SOGGA gives In2Cu (I41/acd, tetragonal) a density of states within about 0.4 eV of the Fermi level of 0.306 states/eV per atom.

HSE06 hybrid DFT gives Rh4MgSe8 (F-43m, cubic) a density of states within about 0.4 eV of the Fermi level of 0.497 states/eV per atom.

mBEEF predicts that an Ag-for-Au substitution (next to 9 Au and 1 In) in InAu5 (P4/mmm, tetragonal) (1 of 20 replaced) has a density of states within about 0.4 eV of the Fermi level of 0.322 states/eV per atom.

rSCAN predicts that GaAlIn2Zr4 (P4/mmm, tetragonal) has a density of states within about 0.4 eV of the Fermi level of 0.571 states/eV per atom.